Computed values

crystal & space group & system & functional & remark & electron effective mass [electron masses] \\
\hline
ZrTeHI & R3m & - & r²SCAN-L & - & 0.71 \\
InRhBr$_{6}$ & C2 & - & optB86b-vdW & - & 2.16 \\
BiSBr & P2$_{1}$/m & ultrathin sheet, thickness 1 layer & r²SCAN+D3(BJ) & - & 0.30 \\
RbCdInI$_{6}$ & P312 & - & MGGAC & - & 1.02 \\
As$_{2}$S$_{2}$O & C2 & - & TASK & - & 0.46 \\
CuNiV$_{2}$O$_{7}$ & Cc & - & r2SCAN meta-GGA & doubtful & 4.48 \\
Te$_{2}$Se & R3m & ultrathin sheet, 2 ML & HSEsol & - & 0.10 \\
In2SeS & P63mc & sheet, 1 layer & r²SCAN+D3(BJ)-ATM+SOC & - & 0.23 \\
CdHg$_{2}$Zn$_{2}$S$_{5}$ & R3m & - & DFT (PBEsol) & doubtful: the gap is so narrow that the bands may be inverted & 0.06 \\
tetragonal H$_{4}$NI & - & - & BEEF-vdW & - & 0.33 \\
RbLi2F3 & No. 139 & - & WC & - & 0.56 \\
InAl2GaP2Sb2 & P1 & - & HSE06 hybrid DFT & doubtful & 0.19 \\
K3ScF6 & C2/m & - & DFT-LDA & - & 0.58 \\
Ga$_{2}$Al$_{2}$BAs$_{5}$ & R3m & - & r²SCAN+rVV10 & - & 0.10 \\
InGaS$_{2}$ & Cm & - & rev-vdW-DF2 & doubtful: it relaxed to a cell whose proportions differ from the given one's by over 8% & 0.28 \\
CoI$_{3}$ & R$\bar{3}$ & ultrathin sheet, 2 ML & DFT (PBEsol) & doubtful & 5.11 \\